DFT results

WTiO5 in Amm2, orthorhombic, -3% biaxial strain in the (010) plane, other dimensions held; PBEsol; density of states within about 0.2 eV of the Fermi energy 0.095 states/eV per atom; energy relative to the unstrained structure 41.79 meV per atom; average in-plane normal stress (+ tensile, − compressive) -17.65 GPa
Fr2NaLiSe2 in P-4m2, -3% uniaxial strain along [100]; PBEsol; atomic volume 31 Å³/atom